Ru(0001) (clean surface), reaction Rh(acac)3 → C15H20O6Rh* + H* (by C-H scission; Rh(acac)3 = tris(acetylacetonato)rhodium) at a full inhibitor layer of (dimethylamino)trimethylsilane (bound by SiMe3(NMe2) → SiC5H14N* + ½ H2; 1.9 per nm²), less one molecule per cell,, simulation cell cross-section 1.57 nm² | r²SCAN+rVV10 (remark: not checked against measurements; a higher saddle may lie on the way; an unconfirmed saddle) | transition-state energy (relative to the separated reactants) -1.87 eV | activation barrier (from the adsorbed state) 0.23 eV | shift of the transition-state energy by the inhibitor (inhibited less uninhibited surface, each at its best site) 1.58 eV
clean TiN(100) surface, reaction [C4H9S]* + Ru(cymene)(chd) → [C4H9S]Ru(cymene)* + chd (Ru(cymene)(chd) = (1,3-cyclohexadiene)(p-cymene)ruthenium) at a full inhibitor layer of butanethiol (bound by BuSH → C4H9S* + ½ H2; 5.6 per nm²), less one molecule per cell,, simulation cell cross-section 1.78 nm² | rev-vdW-DF2//r²SCAN+rVV10 (remark: not checked against measurements; from a constrained structure, not a true saddle; its electronic state is in doubt; the reference layer relaxed to a lower form) | transition-state energy (relative to the separated reactants) 3.96 eV | activation barrier (from the adsorbed state) 4.57 eV
bare Cu(111), reaction Ru(tmm)(CO)3 → Ru(tmm)(CO)2* + CO* (Ru(tmm)(CO)3 = tricarbonyl(trimethylenemethane)ruthenium) at a full inhibitor layer of isopropanol (bound by iPrOH → C3H7O* + ½ H2; 3.4 per nm²), 1.48 nm² cell | rev-vdW-DF2//r²SCAN+rVV10 (remark: not checked against measurements; the inhibitors move aside, over an unknown barrier; the top may be a constrained point on the way into the layer) | transition-state energy (relative to the separated reactants) 1.05 eV | shift of the transition-state energy by the inhibitor (inhibited less uninhibited surface, each at its best site) 1.10 eV
W(110) (clean surface), reaction ZrCl4 → ZrCl3* + Cl* at a full inhibitor layer of butanethiol (bound by BuSH → C4H9S* + ½ H2; 6.1 per nm²), simulation cell cross-section 1.48 nm² | r²SCAN+rVV10 (remark: not checked against measurements; the top may be a constrained point on the way into the layer) | transition-state energy (relative to the separated reactants) 3.16 eV
a-HfO₂ with an OH site density of 6.7 sites/nm², reaction O-H* + HfCl4 → O-HfCl3* + HCl at a full inhibitor layer of FC6H4NH2 (bound by FC6H4NH2 + OH* → C6H5NF* + H2O; 3.3 per nm²), simulation cell cross-section 1.19 nm² | rev-vdW-DF2//r²SCAN+rVV10 (remark: not checked against measurements; from a constrained structure, not a true saddle; one patch of a glass that a learned potential made; the top may be a constrained point on the way into the layer) | transition-state energy (relative to the separated reactants) -0.27 eV | shift of the transition-state energy by the inhibitor (inhibited less uninhibited surface, each at its best site) 1.05 eV
a-SiO₂ with an OH site density of 4.1 sites/nm², reaction [C2H3O2]* + RuCpEt(CO)2 → [C2H3O2]Ru(C5H5)Et(CO)* + CO (RuCpEt(CO)2 = dicarbonyl(cyclopentadienyl)(ethyl)ruthenium) at a full inhibitor layer of acetic acid (bound by AcOH + OH* → C2H3O2* + H2O; 3.4 per nm²), less one molecule per cell,, simulation cell cross-section 1.45 nm² | r²SCAN+rVV10 (remark: not checked against measurements; an unconfirmed saddle; one patch of a glass that a learned potential made; the slab has a lower form) | transition-state energy (relative to the separated reactants) 1.79 eV | activation barrier (from the adsorbed state) 2.53 eV
Ta(110) (clean surface), reaction Ru(tmm)(CO)3 → C7H5O3Ru* + H* (by C-H scission; Ru(tmm)(CO)3 = tricarbonyl(trimethylenemethane)ruthenium), simulation cell cross-section 1.23 nm² | r²SCAN+rVV10 (remark: this method missed its lab check on barriers) | transition-state energy (relative to the separated reactants) -7.72 eV